Q: What does DFT-r2SCAN give for BaMg2IrGa (P4/mmm)?
A: The worst-axis ρ_0λ is 51.7 ×10⁻¹⁶ Ω m².

Q: What does DFT-r2SCAN give for CaNiN (P42/mmc)?
A: The worst-axis ρ_0λ is 811 ×10⁻¹⁶ Ω m².

Task: estimate the DFT-r2SCAN result for BaLa5 (P4/mmm).
Answer: worst-axis ρ_0λ 124 ×10⁻¹⁶ Ω m²

Q: What does r2SCAN+rVV10 give for AlLa3O (Cmcm)?
A: The worst-axis ρ_0λ is 88.5 ×10⁻¹⁶ Ω m².

Task: estimate the DFT-r2SCAN result for BaSrAg (C2/m).
Answer: worst-axis ρ_0λ 61.5 ×10⁻¹⁶ Ω m²

Q: What does DFT-r2SCAN give for Al2MgSr8 (Immm)?
A: The worst-axis ρ_0λ is 62.5 ×10⁻¹⁶ Ω m².

Task: estimate the DFT-r2SCAN result for BaLa2Pt (R3m).
Answer: worst-axis ρ_0λ 53.4 ×10⁻¹⁶ Ω m² and current spin polarisation P 13 %

Task: estimate the DFT-r2SCAN result for B6Zr5 (Cmmm).
Answer: worst-axis ρ_0λ 66.6 ×10⁻¹⁶ Ω m²